Crystal	Symmetry	System	Theory	Remark	Result
aluminium nitride	P6_3mc	ordered alloy formed by replacing 1 out of every 8 Al atoms with Ca, wurtzite structure, neutral Al7CaN8 cell of symmetry Cm, in shear on (10-10) along [-12-10], other stresses relaxed	DFT-PBEsol	the cell distorts with no load, and only one orientation of that was followed	τ_true(γ = 1.4%) 1.18 GPa; τ_true(γ = 3.5%) 2.90 GPa; τ_true(γ = 7%) 5.48 GPa; τ_true(γ = 10.5%) 7.52 GPa; τ_true(γ = 14%) 8.84 GPa
amorphous-phase InGaZnO4	-	O atom (bonded to 1 In and 2 Zn at 1.89 to 2.11 Å), no defects, quench #4	HSE06 on r2SCAN geometries	such values missed their lab check; a learned potential made the glass	C_Q (e²qQ/h) of ¹⁷O 5.05 MHz
TaNi3	Pmmn	r2SCAN structure, axes a < c < b	PBEsol + Boltzmann transport with a constant mean free path	the same calculation in r2SCAN missed its lab check; so anisotropic that a polycrystal's value can lie far from the mean	Hall carrier concentration n_H at 295 K (from the magnitude of the mean R_H) 5.16 ×10²² cm⁻³; Hall mobility per nm of mean free path at 295 K 0.908 cm²/Vs
hydroxylated α-Al2O3(0001), with 15.3 bridging OH per nm²	-	Ge atom (bonded to 4 F, and to O of the surface) of intact adsorbed GeF4, coverage 0.73 per nm²	r2SCAN+rVV10	-	shortest Ge–F bond 1.74 Å; distance from Ge to its farthest bonded F neighbor 1.79 Å; adsorbate–surface Ge–O bond length 1.83 Å; perpendicular height above the outermost heavy atom of the adsorbate-free substrate 2.0 Å
am-HfO2 with a surface OH concentration of 6.7 per nm²	-	C atom (bonded to 3 H and O) of intact adsorbed SiMe3(OMe), at a coverage of 0.84/nm²	r2SCAN on r2SCAN+rVV10 geometries	one small patch, and a learned potential made the glass	ground-state QTAIM charge of C 0.42 e; net Bader charge of the core-ionized carbon atom, core-hole charge included -0.61 e; extra electrons in the adsorbate's Bader volumes with the core hole relative to the ground state (overestimate of charge transfer) 0.11
diarsenic triselenide	C2/m	nickel interstitial (Ni_i)	r2SCAN+rVV10	-	closest nickel–selenium distance, charge state +2 2.55 Å; closest nickel–arsenic distance, charge state +1 2.30 Å; closest nickel–arsenic distance, charge state 0 2.23 Å
isolated neutral Al–P diatomic system	-	lowest-energy state found, with respect to the isolated atoms	scalar-relativistic PBE0	not checked against measurements	interaction energy at a separation of 0.9 Å 75.82 eV; interaction energy at a separation of 1 Å 51.42 eV; interaction energy at a separation of 1.1 Å 35.32 eV; interaction energy at a separation of 1.2 Å 24.04 eV; interaction energy at a separation of 1.3 Å 15.84 eV; interaction energy at a separation of 1.4 Å 9.849 eV
amorphous In-Ga-O with In:Ga = 1:2	-	O atom (bonded to 4 In at 2.11 to 2.29 Å), no defects, quench #2	DFT-r2SCAN	such values missed their lab check; a learned potential made the glass	C_Q (e²qQ/h) of ¹⁷O 2.48 MHz; electric field gradient asymmetry parameter 0.80
bare Pt(111) slab	-	reaction Ru(tmm)(CO)3 → Ru(tmm)(CO)2* + CO* (Ru(tmm)(CO)3 = tricarbonyl(trimethylenemethane)ruthenium), surface cell area 1.07 nm²	RPBE//r2SCAN+rVV10	r2SCAN+rVV10 missed its lab check on barriers; its electronic state is in doubt; the adsorbed molecule has a nearly broken bond	activation energy E_a referenced to the adsorbed state 0.25 eV
isolated neutral O–Xe diatomic system	-	lowest-energy state found, with respect to the isolated atoms	scalar-relativistic Hartree-Fock	not checked against measurements	interaction energy at a separation of 0.2 Å 7917.2 eV; interaction energy at a separation of 0.25 Å 4883.9 eV; interaction energy at a separation of 0.3 Å 3227.0 eV; interaction energy at a separation of 0.35 Å 2252.6 eV; interaction energy at a separation of 0.4 Å 1622.4 eV; interaction energy at a separation of 0.45 Å 1182.8 eV
Si–H bond cleavage by H2O in the Si(GeH3)2(OH)–H cluster model of SiGe in aqueous solution	-	3 additional explicit water molecules, pure water, direct pathway without an adduct, not the lowest path found	ωB97M-V/C-PCM//B3LYP-D4	this method missed its lab check	Gibbs free energy barrier at 25 °C (largest rise from the reactants or any preceding minimum) 117.2 kJ mol⁻¹
Si-O bond-breaking step for hydridosilsesquioxane (cluster model SiH3-OSiH3) reacting with F⁻ in water	-	1 M etchant, 3 more waters treated explicitly, associative channel	ωB97M-V/SMD//B3LYP-D4	this method missed its lab check; no saddle was found, so a constrained structure stands in for it	electronic energy change from the separated reactants to the first transition state (forming the Si-F bond) -0.5 kJ mol⁻¹; electronic energy ΔE of the second TS (rupture of the Si–O bond) measured from the separated reactants 6.2 kJ mol⁻¹